Simulation summary

r²SCAN predicts that the (110) surface of MgHgSi2P4 in I-4 has a surface energy of 0.81 J/m2.
r2SCAN+rVV10 predicts that the (0001) surface of Sn2TeI2 in R-3m has a surface energy of 0.11 J/m2.
r2SCAN+rVV10 gives the (041) surface of HfSb in Cmcm a surface energy of 1.32 J/m2.
LDA predicts that the (001) surface of Rb3Ga2As2 in Immm has a surface energy of 0.20 J/m2.